According to r2SCAN with semicore states, an O atom (bonded to 3 In and 1 Ga at 1.81 to 2.49 Å) in a-InGaZnO<sub>4</sub> obtained at a quenching rate of 3 K ps⁻¹ (melt-quench model no. 1, without defects) (remark: such values missed their lab check; a learned potential made the glass; the sign means little, as η is near 1) has a ¹⁷O quadrupolar coupling constant C_Q of 3.10 MHz.